Q: What does PBEsol ΔSCF on r2SCAN+rVV10 geometries give for a surface Ru atom (bonded to 6 Al and 4 Ru, and to F of the adsorbate; level with the adsorbate-free surface's top heavy atom; one of 2 alike) beside reacted F2 (split into 2 × F (on Al and Ru)) on pristine RuAl(110) (adsorbate coverage of 1.00 per nm²) (remark: its lab check passed, but had no case like this; its calibration, in a metal, may not carry over; other products may be lower)?
A: The Ru 3d5/2 BE (vs. EF, one-point calibration to experiment) is 278.57 eV.

Q: What does r2SCAN ΔSCF on r2SCAN+rVV10 geometries give for a surface Ru atom (bonded to 9 Ru, and to O of the adsorbate; level with the adsorbate-free surface's top heavy atom) beside the adsorbed product of the step MoO2Cl* → MoO2* + Cl* (earlier: MoO2Cl2 dissociates at its bond to Cl) on bare Ru(0001) (coverage 0.99 per nm²) (remark: its lab check passed, but had no case like this; the product may have lower forms)?
A: The Ru 3d5/2 BE (vs. EF, one-point calibration to experiment) is 280.00 eV, the Ru 3d5/2 binding energy shift relative to the substrate peak is 0.01 eV, the ΔBE_initial(Ru 3d5/2) vs. substrate peak is 0.06 eV and the final-state contribution to the Ru 3d5/2 core-level shift relative to the substrate peak is -0.05 eV.